Computed values

H_i near the SiO2/Si0.75Ge0.25(110) interface, Si0.75Ge0.25 coherently strained to Si, d = 0.1 Å from interface 2 into Si0.75Ge0.25, q = +1: 2 Si neighbours, q = -1: 1 Si neighbours / HISS (remark: one site in one model; shallow levels aren't counted; its depth differs with its charge) / stable charge with the Fermi level at the VBM of Si0.75Ge0.25 1 e / stable charge with the Fermi level at the CBM of Si0.75Ge0.25 -1 e